Simulation summary

compound, space group, theory, remark, net magnetization [μ_B/atom]
hexagonal Zr3V2Si3C, "P63/mcm, hexagonal", DFT (r2SCAN), -, 0.0
orthorhombic niobium molybdenum cobalt silicide (NbMoCo2Si2), "Pmn21, orthorhombic", DFT (r2SCAN), the magnetic order is undecided, 0.1